We ran LAK on r2SCAN geometries on the nearest metal to an H on metal at an O vacancy holding one H (charge -1; with two electrons trapped on metals) in amorphous phase of InGaZnO4 (270 K/ps quench) (remark: such values missed their lab check; a learned potential made the glass; most sites may ionize in a larger cell; most sites include a lasting rearrangement of the glass; most sites are probably less stable than at charge +1) and found that its mean abs(C_Q) of ⁶⁷Zn for 7 sites with Zn as that atom is 25.8 MHz, its minimum magnitude of the ⁶⁷Zn quadrupolar coupling constant C_Q over 7 sites where that atom is Zn is 16.8 MHz, its greatest magnitude of C_Q = e²qQ/h for ⁶⁷Zn among 7 sites where the species is Zn is 44.7 MHz and its ⁶⁷Zn NQCC (C_Q) magnitude scatter (1σ, N = 7 Zn sites) is 10.3 MHz.
We ran ωB97M-V/SMD//B3LYP-D4 on the aqueous cleavage of the Si-N bond of SiF3-NHSiH3 (a cluster model of silicon nitride) by HF with HCl (3 further explicit waters, etchant at 1 mol/L, its parts already together, associative path) (remark: this method missed its lab check; the change with temperature is unreliable; ωB97M-V's Si-N barriers are far below those from measured etch rates) and found that its Δ‡G at 80 °C (greatest increase from the reactants or any preceding local minimum) is 61.8 kJ/mol and its log10 of the Eyring rate constant per bond (s⁻¹) at 80 °C and 1 M preassociated etchant is 3.7.
We ran PBE0-D3(BJ)//ωB97X-D3(BJ) on the O-loss channel forming AsOCl⁻ in DEA to gaseous AsO2Cl (remark: not checked against measurements) and found that its thermodynamic threshold energy at 0 K is 0.97 eV.
We ran rev-vdW-DF2 on the reaction 3 Al(CH3)3(g) + 1/2 [ScBr3]2(g) → Al3Sc(s) + 3 C2H6(g) + 3 CH3Br(g) (remark: this method missed its lab check, putting depositions too far uphill) and found that its ΔE_elec of reaction is 1.81 eV, its reaction free energy at 200 °C with each gas at 1 bar is 1.60 eV, its reaction free energy at 300 °C with each gas at 1 bar is 1.51 eV and its reaction free energy at 400 °C with each gas at 1 bar is 1.43 eV.
When monolayer α-In2Se3 (tetrahedral side down) atop monolayer α-In2Se3 (tetrahedral side up) in the AcBbA BcCaB arrangement (under a vertical pressure of 8 GPa, sites lettered from the bottom, anions in capitals) is calculated with r2SCAN+rVV10 (remark: not checked against measurements; a layer's own planes slip at some shifts, so it may keep its form only by symmetry; the stacking is a saddle in r2SCAN+rVV10 once the layers' own planes may shear), the E_VBM − E_vac(top) at 0.35 of the way from Γ to M is -6.846 eV, the layer-projected weight of the valence band maximum (VBM) on layer 1 from the bottom is 49 %, the layer-projected weight of the valence band maximum (VBM) on layer 2 from the bottom is 51 %, the CBM energy at the Γ point referenced to the top-surface vacuum level is -5.853 eV, the share of the CBM partial charge density in layer 1 from the bottom is 42 % and the share of the CBM partial charge density in layer 2 from the bottom is 57 %.
We ran optB88-vdW//rev-vdW-DF2 on IrH(PF3)2(a) → Ir(PF3)2(a) + H(a) on IrAl(110)-Al/Ir (remark: this method puts whole depositions too far uphill) and found that its reaction energy relative to isolated adsorbed species, without coadsorbate interactions is -0.35 eV.
We ran r2SCAN+rVV10 on a loss peak (mostly the O-H stretch of hydrogen-bonded OH bonded to Si) in the infrared difference spectrum (after less before, reacting groups only, field normal to the surface, 20 cm-1 line width) of the step O-H* + SiH3(NiPr2) → O-SiH3* + HNiPr2 on amorphous SiO2 with 4.1 OH per nm² (1.5 nm² cell) (remark: such values missed their lab check in r2SCAN+rVV10; one small patch, and a learned potential made the glass; the product may have lower forms) and found that its harmonic wavenumber is 3516 cm⁻¹.
When V_O with added F near the a-Al2O3/a-InGaZnO4 interface (0.4 Å into the amorphous Al2O3 from interface 2) is calculated with HSE (remark: one site in one model; shallow levels aren't counted), the most stable charge state over the full EF range of the a-InGaZnO4 bandgap is 1 e.
We ran LAK + Landauer transport on F occupying an interstitial site at the (011) twin boundary of C54-structured TiSi2 (3.53 solute atoms per nm², with a the shortest axis and c the longest) (remark: the same calculation in r2SCAN missed its lab check on pure metals' clean boundaries) and found that its solute-induced increase in specific grain boundary resistance is 1.25 fΩ m², its specific resistance is 2.06 fΩ m², its average reflection probability R is 56.0 % and its Landauer conductance per unit cross-sectional area is 0.2712 ×10¹⁵ S/m².
When MoCl5 on CH3/Mo(110) at a precoverage of 3.6 CH3/nm² (1.12 nm² cell) is calculated with RPBE//rev-vdW-DF2 (remark: the same calculation in rev-vdW-DF2 missed its lab check on clean surfaces; a bond is so stretched that an adsorbate may be little more than its pieces; an adsorbed state may be short-lived; it may split as it lands), the ΔE_ads (negative for stable adsorption) is -3.96 eV and the adsorption energy penalty vs. the clean surface (positive = weaker binding) is 0.13 eV.
We ran binary-encounter-Bethe (BEB) theory on Hartree-Fock orbitals with an ωB97M-V threshold on gaseous ZnMe(OMe) (name: methoxo(methyl)zinc) (remark: not checked against measurements) and found that its electron-impact total ionization cross section (TICS) at 70 eV is 10.1 Å², its electron-impact total ionization cross section (TICS) at 100 eV is 10.1 Å², its electron-impact total ionization cross section (TICS) at 200 eV is 8.55 Å², its electron-impact total ionization cross section (TICS) at 500 eV is 5.40 Å² and its electron-impact total ionization cross section (TICS) at 1000 eV is 3.41 Å².
When TiCl4 on amorphous HfO2 with fluorine at 6.7 per nm² (coverage 0.84 per nm², intact) is calculated with r2SCAN+rVV10 (remark: one small patch, and a learned potential made the glass; the surface is metastable, as it has a lower form; a bond of the surface opens), the deformation energy of the substrate is 1.73 eV, the ΔE_def of the adsorbate is 1.62 eV, the E_int between the deformed adsorbate and surface is -4.63 eV, the non-local dispersion part of the adsorption energy is -0.64 eV, the change in zero-point vibrational energy on adsorption is 0.04 eV and the ω_max of the adsorbate (harmonic) is 460 cm⁻¹.
We ran HSE06 (partly with r2SCAN force constants) + T-matrix and Boltzmann transport on the point defect Fe_Ga in monoclinic Ga2O3 (octahedral Ga site, neutral, 5 unpaired electrons, 1e20 defects/cm³) (remark: the same calculation in r2SCAN missed its lab check; leaves out scattering by the defect's spin or reorientation; the change in the bonds probably reaches beyond the atoms calculated) and found that its mean phonon-defect scattering rate τ⁻¹ at 1.5 THz from the mass perturbation VM alone is 0.016 ns⁻¹, its mean phonon-defect scattering rate τ⁻¹ at 2 THz from the mass perturbation VM alone is 0.062 ns⁻¹, its mean phonon-defect scattering rate τ⁻¹ at 3 THz from the mass perturbation VM alone is 0.32 ns⁻¹, its mean phonon-defect scattering rate τ⁻¹ at 4 THz from the mass perturbation VM alone is 2.8 ns⁻¹ and its mean phonon-defect scattering rate τ⁻¹ at 6 THz from the mass perturbation VM alone is 5.0 ns⁻¹.
We ran B3LYP-D4/C-PCM with no outer waters on the [Ni(NH3)6]²⁺ complex in water (octahedral, triplet) and found that its distance from the most positive H to its bonded N atom is 1.023 Å, its ZPVE is 598.3 kJ/mol, its harmonic symmetric stretching wavenumber νs(Ni–ligand) is 356 cm⁻¹ and its ligancy of Ni is 6.
We ran r2SCAN+rVV10 on monolayer H-MoTe2 on a polar monolayer of α-In2Se3 (2×2 on √3×√3 cells, rotated by 30°, the polar layer strained to fit, as the polar layer's dipole switches from away from H-MoTe2 to toward it) (remark: not checked against measurements; rough, as the gap is nearly or fully closed) and found that its energy change per unit area is 1.36 meV/Å^2, its change in the valence band offset (H-MoTe2's edge minus the polar layer's) is -1.011 eV, its change in the conduction band offset (H-MoTe2's edge minus the polar layer's) is -0.935 eV and its change in the mean electrostatic potential at H-MoTe2's atoms relative to the polar layer's is 0.955 V.
We ran optB88-vdW//r2SCAN+rVV10 on MoOF4 adsorbed on Si(100)-(2×1), with one H on each dimer atom (1.18 nm² cell) (remark: not checked against measurements; an electron probably moves on adsorption) and found that its molecular E_ads, negative for exothermic adsorption is -0.55 eV.